Computed values

r²SCAN predicts that orthorhombic strontium gallium sulfide in Fddd (at 600 K) has a cutoff frequency for 50% of the phonon heat transport of 34 cm^-1 and a cutoff frequency for 90% of the phonon heat transport of 71 cm^-1.
r²SCAN predicts that BaLaAlO4 in P212121 (at 600 K) has a cutoff frequency for 50% of the phonon heat transport of 51 cm^-1 and a cutoff frequency for 90% of the phonon heat transport of 246 cm^-1.
r²SCAN+U predicts that orthorhombic Cr3BO6 in Pnma (at 300 K) has a cutoff frequency for 50% of the phonon heat transport of 95 cm^-1 and a cutoff frequency for 90% of the phonon heat transport of 198 cm^-1.
r²SCAN+U gives tetragonal TaRhNiO6 in P42nm (at 300 K) a cutoff frequency for 50% of the phonon heat transport of 64 cm^-1 and a cutoff frequency for 90% of the phonon heat transport of 201 cm^-1.
r²SCAN gives hexagonal CuCaAs in P63/mmc (at 600 K) a cutoff frequency for 50% of the phonon heat transport of 71 cm^-1 and a cutoff frequency for 90% of the phonon heat transport of 138 cm^-1.
r²SCAN+rVV10 predicts that TlTmTe2 in R-3m (at 300 K) has a cutoff frequency for 50% of the phonon heat transport of 29 cm^-1 and a cutoff frequency for 90% of the phonon heat transport of 105 cm^-1.
r²SCAN+rVV10 predicts that monoclinic ordered Y2Te0.5Se2.5 in C2/m (at 600 K) has a cutoff frequency for 50% of the phonon heat transport of 45 cm^-1 and a cutoff frequency for 90% of the phonon heat transport of 127 cm^-1.
r²SCAN predicts that monoclinic Bi2Mn2Ca in P21/m (at 300 K) has a cutoff frequency for 50% of the phonon heat transport of 31 cm^-1 and a cutoff frequency for 90% of the phonon heat transport of 58 cm^-1.
r²SCAN+rVV10 predicts that Ga5P3Te3 in Pmm2 (at 300 K) has a cutoff frequency for 50% of the phonon heat transport of 54 cm^-1 and a cutoff frequency for 90% of the phonon heat transport of 111 cm^-1.
r²SCAN+rVV10 predicts that 3R-gallium(II) selenide (at 600 K) has a cutoff frequency for 50% of the phonon heat transport of 53 cm^-1 and a cutoff frequency for 90% of the phonon heat transport of 104 cm^-1.
r²SCAN+rVV10 predicts that orthorhombic ZnDyRbTe3 in Cmcm (at 300 K) has a cutoff frequency for 50% of the phonon heat transport of 33 cm^-1 and a cutoff frequency for 90% of the phonon heat transport of 81 cm^-1.
r²SCAN+rVV10 predicts that Cd5Te4S in R3m (at 300 K) has a cutoff frequency for 50% of the phonon heat transport of 22 cm^-1 and a cutoff frequency for 90% of the phonon heat transport of 54 cm^-1.
r²SCAN+rVV10 gives orthorhombic FeCoCs2S4 in Fddd (at 300 K) (remark: These force constants put the top of the spectrum at 387 cm⁻¹, where frozen waves give 444, so the fit is doubtful) a cutoff frequency for 50% of the phonon heat transport of 39 cm^-1 and a cutoff frequency for 90% of the phonon heat transport of 170 cm^-1.
r²SCAN gives monoclinic RuCuTeO6 in C2/c (at 300 K) a cutoff frequency for 50% of the phonon heat transport of 65 cm^-1 and a cutoff frequency for 90% of the phonon heat transport of 210 cm^-1.
r²SCAN+rVV10 gives orthorhombic Sr2BaAs4 in Fdd2 (at 300 K) a cutoff frequency for 50% of the phonon heat transport of 32 cm^-1 and a cutoff frequency for 90% of the phonon heat transport of 79 cm^-1.
r²SCAN predicts that Ba2HoTaO6 in I4/m (at 300 K) has a cutoff frequency for 50% of the phonon heat transport of 116 cm^-1 and a cutoff frequency for 90% of the phonon heat transport of 334 cm^-1.
r²SCAN gives D03-ordered CoFe3 (at 600 K) a cutoff frequency for 50% of the phonon heat transport of 183 cm^-1 and a cutoff frequency for 90% of the phonon heat transport of 253 cm^-1.
r²SCAN+U gives Ba3Mn2O8 in R-3m (at 300 K) a cutoff frequency for 50% of the phonon heat transport of 63 cm^-1 and a cutoff frequency for 90% of the phonon heat transport of 330 cm^-1.
r²SCAN gives ramsdellite titania in Pnma (at 300 K) a cutoff frequency for 50% of the phonon heat transport of 77 cm^-1 and a cutoff frequency for 90% of the phonon heat transport of 266 cm^-1.
r²SCAN predicts that wurtzite BeS in P63mc (at 300 K) has a cutoff frequency for 50% of the phonon heat transport of 147 cm^-1 and a cutoff frequency for 90% of the phonon heat transport of 261 cm^-1.
r²SCAN predicts that monoclinic Al2Cu2Se3S in C2 (at 600 K) has a cutoff frequency for 50% of the phonon heat transport of 32 cm^-1 and a cutoff frequency for 90% of the phonon heat transport of 60 cm^-1.
r²SCAN predicts that Mg2AlTaN4 in Pmn21 (at 600 K) has a cutoff frequency for 50% of the phonon heat transport of 69 cm^-1 and a cutoff frequency for 90% of the phonon heat transport of 234 cm^-1.
r²SCAN gives Gd2GeO5 in Pnma (at 300 K) a cutoff frequency for 50% of the phonon heat transport of 45 cm^-1 and a cutoff frequency for 90% of the phonon heat transport of 127 cm^-1.
r²SCAN gives half-Heusler GaLiSi (at 600 K) a cutoff frequency for 50% of the phonon heat transport of 71 cm^-1 and a cutoff frequency for 90% of the phonon heat transport of 140 cm^-1.